Calculated properties

1. Ba2Fe3O6Te (space group Fmm2): r2SCAN volume 21.0 Å³/atom